Relaxed structures from a DFT study of the aqueous cleavage of the Si-O bond of Si-OH at a corner of the cube Si8O12, whose other corners bear H (a cluster model of SiO2) by OH⁻; 3 further explicit waters

They can include metastable forms and fragments. Learned potentials proposed many of the starting structures.

The reactants' complex (15 H, 17 O and 8 Si atoms, charge -1, singlet), relaxed in B3LYP-D4 in a continuum of water:
40
pbc="F F F"
O 3.254 -1.647 -1.759
Si 2.846 -2.925 -0.831
O 1.256 -3.235 -1.01
Si -0.3 -2.758 -0.88
O -0.538 -1.452 -1.824
Si -0.123 0.093 -2.17
O 1.457 0.121 -2.596
Si 3.007 -0.077 -2.133
O 3.308 0.84 -0.821
Si 2.991 1.248 0.729
O 3.183 -0.078 1.665
Si 2.852 -1.629 2.032
O 3.154 -2.567 0.729
O 1.279 -1.774 2.435
Si -0.261 -1.454 1.976
O -0.612 -2.376 0.672
O -0.393 0.11 1.602
Si -0.138 1.464 0.701
O -1.073 2.653 1.125
O -0.352 1.026 -0.873
O 1.473 1.802 0.857
O -3.225 1.821 2.439
O -2.709 3.534 -0.738
O -3.695 1.205 -1.756
O -3.73 -0.283 0.624
H 3.626 -4.094 -1.233
H -1.181 -3.842 -1.308
H -0.922 0.561 -3.3
H 3.901 0.309 -3.222
H 3.937 2.278 1.156
H 3.688 -2.064 3.149
H -1.164 -1.808 3.07
H -3.564 0.41 1.301
H -2.181 4.033 -1.378
H -2.053 3.222 -0.04
H -3.347 2.077 -1.435
H -2.388 2.152 1.995
H -4.604 1.387 -2.035
H -3.718 0.208 -0.228
H -2.94 1.507 3.31

The products' complex (15 H, 17 O and 8 Si atoms, charge -1, singlet), relaxed in B3LYP-D4 in a continuum of water:
40
pbc="F F F"
O 2.34 1.816 -2.807
Si 0.882 2.218 -3.416
O 0.178 0.882 -4.033
Si -0.393 -0.625 -3.77
O 0.801 -1.552 -3.165
Si 1.915 -1.884 -2.016
O 2.933 -0.611 -1.898
Si 3.191 0.984 -1.689
O 2.694 1.43 -0.204
Si 1.49 1.392 0.906
O 0.269 2.342 0.372
Si -0.827 2.639 -0.797
O -0.053 2.817 -2.223
O -1.863 1.387 -0.905
Si -2.077 -0.213 -1.166
O -1.623 -0.549 -2.704
O -1.172 -1.069 -0.14
Si 0.229 -1.516 0.602
O -2.598 -2.656 2.421
O 1.184 -2.143 -0.592
O 0.97 -0.125 1.081
O -0.018 -2.505 1.797
O 0.373 -1.403 4.165
O -3.132 0.104 2.503
O -0.789 1.04 3.742
H 1.045 3.218 -4.468
H -0.869 -1.19 -5.031
H 2.673 -3.069 -2.412
H 4.614 1.278 -1.844
H 1.998 1.925 2.167
H -1.561 3.862 -0.484
H -3.493 -0.539 -1.011
H -2.651 -3.042 3.307
H 1.329 -1.344 4.307
H -0.327 0.183 3.933
H 0.267 -1.842 3.265
H -2.975 -0.866 2.474
H -1.619 -2.64 2.2
H -1.018 1.398 4.612
H -2.32 0.465 2.923

An intermediate (15 H, 17 O and 8 Si atoms, charge -1, singlet), relaxed in B3LYP-D4 in a continuum of water:
40
pbc="F F F"
O -3.114 0.131 -2.206
Si -2.582 -1.288 -2.806
O -2.745 -2.449 -1.673
Si -2.533 -2.874 -0.107
O -3.007 -1.645 0.847
Si -2.541 -0.186 1.463
O -2.907 0.945 0.323
Si -2.791 1.405 -1.231
O -1.275 1.928 -1.542
Si 0.293 1.643 -1.159
O 0.847 0.437 -2.128
Si 0.548 -1.06 -2.705
O -1.006 -1.144 -3.201
O 0.796 -2.159 -1.535
Si 0.593 -2.69 0.003
O -0.958 -3.201 0.148
O 0.94 -1.525 1.05
Si 0.721 0.06 1.554
O 0.905 0.427 3.195
O -0.999 -0.201 1.843
O 0.399 1.209 0.381
O 1.782 3.062 3.664
O 3.24 2.987 1.239
O 3.757 -0.129 -0.987
O 2.458 0.412 1.345
H -3.357 -1.644 -3.992
H -3.333 -4.064 0.176
H -3.394 0.085 2.627
H -3.746 2.476 -1.511
H 1.065 2.855 -1.442
H 1.434 -1.328 -3.836
H 1.469 -3.844 0.22
H 0.072 0.313 3.676
H 3.192 0.247 -1.677
H 2.944 2.037 1.215
H 3.011 -0.024 2.008
H 2.789 3.412 0.494
H 3.262 0.047 -0.146
H 1.458 2.14 3.565
H 2.313 3.195 2.849
